gaseous GeH2(NH2), name: amidodihydridogermanium by B2GP-PLYP-D3(BJ)//ωB97X-D3(BJ) (remark: not checked against measurements) => vertical ionization energy 7.72 eV, adiabatic ionization energy 6.78 eV, vertical electron affinity 0.55 eV, adiabatic electron affinity 1.31 eV, anion vertical detachment energy 2.12 eV
gaseous WCl3Br2, name: dibromotrichlorotungsten by PBE0-D3(BJ)//ωB97X-D3(BJ) (remark: not checked against measurements) => vertical ionization energy 8.48 eV, adiabatic ionization energy 8.36 eV, vertical electron affinity 3.07 eV, adiabatic electron affinity 3.41 eV, anion vertical detachment energy 3.56 eV
gaseous CHClBr, name: bromochloromethyl radical by B2GP-PLYP-D3(BJ)//ωB97X-D3(BJ) (remark: not checked against measurements) => vertical ionization energy 8.39 eV, vertical electron affinity 0.40 eV, adiabatic electron affinity 1.45 eV, anion vertical detachment energy 2.53 eV
gaseous PMe2(NHtBu), name: (tert-butylamino)dimethylphosphine by ωB97M-V//ωB97X-D3(BJ) (remark: not checked against measurements) => vertical ionization energy 8.42 eV, adiabatic ionization energy 7.22 eV
gaseous NiCl2(SMe2), name: dichloro(dimethyl sulfide)nickel by PBE0-D3(BJ)//ωB97X-D3(BJ) (remark: not checked against measurements) => vertical ionization energy 9.27 eV, vertical electron affinity 1.97 eV, adiabatic electron affinity 2.08 eV, anion vertical detachment energy 2.23 eV
gaseous Fe(C2Me2)(CO)3, name: (2-butyne)tricarbonyliron by ωB97M-V//ωB97X-D3(BJ) (remark: not checked against measurements; the double hybrid and the other functionals disagree) => vertical ionization energy 7.97 eV, vertical electron affinity 1.02 eV, adiabatic electron affinity 1.37 eV, anion vertical detachment energy 1.67 eV
gaseous MoO2(Me-amd)2, name: bis(N,N'-dimethylacetamidinato)dioxomolybdenum by r2SCAN-D4//ωB97X-D3(BJ) (remark: not checked against measurements) => vertical ionization energy 7.27 eV, adiabatic ionization energy 7.16 eV, adiabatic electron affinity (the anion is rearranged) 0.74 eV, anion vertical detachment energy (the anion is rearranged) 1.48 eV
gaseous MnOBr, name: bromooxomanganese by B2GP-PLYP-D3(BJ)//ωB97X-D3(BJ) (remark: not checked against measurements) => vertical ionization energy 10.43 eV, adiabatic ionization energy (the cation is rearranged) 9.42 eV, vertical electron affinity 2.76 eV, adiabatic electron affinity 2.89 eV, anion vertical detachment energy 3.11 eV
gaseous OsOCl4, name: tetrachlorooxoosmium by B2GP-PLYP-D3(BJ)//ωB97X-D3(BJ) (remark: not checked against measurements) => vertical ionization energy 10.07 eV, adiabatic ionization energy 10.02 eV, vertical electron affinity 3.01 eV, adiabatic electron affinity 3.68 eV, anion vertical detachment energy 3.87 eV
gaseous BF2(NH3), name: amminedifluoroboron by r2SCAN-D4//ωB97X-D3(BJ) (remark: not checked against measurements) => vertical ionization energy 7.19 eV, adiabatic electron affinity (the anion is in loosely held pieces) 0.36 eV, anion vertical detachment energy (the anion is in loosely held pieces) 1.63 eV
gaseous SeH(NMe2), name: (dimethylamido)hydridoselenium by CCSD(T)//ωB97X-D3(BJ) (remark: not checked against measurements) => vertical ionization energy 9.06 eV, adiabatic ionization energy 7.77 eV, adiabatic electron affinity (the anion is in loosely held pieces) 0.42 eV, anion vertical detachment energy (the anion is in loosely held pieces) 2.52 eV
gaseous Zr(SiH3)(OMe)3, name: trimethoxo(silyl)zirconium by ωB97M-V//ωB97X-D3(BJ) (remark: not checked against measurements) => vertical ionization energy 8.50 eV, adiabatic ionization energy 7.77 eV, adiabatic electron affinity 0.11 eV, anion vertical detachment energy 1.05 eV
gaseous TiCl2Br2, name: dibromodichlorotitanium by B2GP-PLYP-D3(BJ)//ωB97X-D3(BJ) => vertical ionization energy 10.79 eV
gaseous CdS, name: cadmium monosulfide by CCSD(T)//ωB97X-D3(BJ) (remark: not checked against measurements) => vertical ionization energy 8.37 eV, adiabatic ionization energy 8.31 eV, vertical electron affinity 2.24 eV, adiabatic electron affinity 2.30 eV, anion vertical detachment energy 2.32 eV
gaseous RuO2, name: ruthenium dioxide by ωB97M-V//ωB97X-D3(BJ) (remark: unsure, as CCSD(T) disagrees) => vertical ionization energy 10.41 eV
gaseous Ni(CO)2(SMe2), name: dicarbonyl(dimethyl sulfide)nickel by B2GP-PLYP-D3(BJ)//ωB97X-D3(BJ) (remark: not checked against measurements; the double hybrid and the other functionals disagree; an electronic state is unsure) => vertical ionization energy 8.94 eV
gaseous CrI2, name: chromium diiodide by PBE0-D3(BJ)//ωB97X-D3(BJ) (remark: not checked against measurements) => vertical ionization energy 8.77 eV, adiabatic ionization energy (the cation is rearranged) 8.83 eV, adiabatic electron affinity 2.99 eV
gaseous CoMe, name: methylcobalt by PBE0-D3(BJ)//ωB97X-D3(BJ) (remark: not checked against measurements) => vertical ionization energy 7.48 eV, adiabatic ionization energy 7.46 eV, vertical electron affinity 0.57 eV
gaseous SOF3, name: trifluorooxosulfur by PBE0-D3(BJ)//ωB97X-D3(BJ) (remark: not checked against measurements) => vertical ionization energy 11.72 eV, adiabatic ionization energy 8.79 eV, vertical electron affinity 2.53 eV, anion vertical detachment energy 5.14 eV
gaseous IrCp(C4H6), name: (butadiene)(cyclopentadienyl)iridium by ωB97M-V//ωB97X-D3(BJ) (remark: not checked against measurements) => vertical ionization energy 7.29 eV, adiabatic ionization energy 6.82 eV
gaseous Li(dmae), name: (2-dimethylaminoethoxo)lithium by ωB97M-V//ωB97X-D3(BJ) (remark: not checked against measurements) => vertical ionization energy 7.65 eV, adiabatic ionization energy 7.27 eV
gaseous AlMe2(NCO), name: (isocyanato)dimethylaluminium by ωB97M-V//ωB97X-D3(BJ) (remark: not checked against measurements) => vertical ionization energy 10.02 eV, adiabatic ionization energy 9.45 eV, adiabatic electron affinity 0.27 eV, anion vertical detachment energy 1.19 eV
gaseous MnMe, name: methylmanganese by PBE0-D3(BJ)//ωB97X-D3(BJ) (remark: a ground state's spin is unsure) => vertical ionization energy 6.66 eV
gaseous SeCl(NH2), name: amidochloroselenium by ωB97M-V//ωB97X-D3(BJ) (remark: not checked against measurements) => vertical ionization energy 9.12 eV, adiabatic ionization energy 8.70 eV, adiabatic electron affinity (the anion is in loosely held pieces) 1.76 eV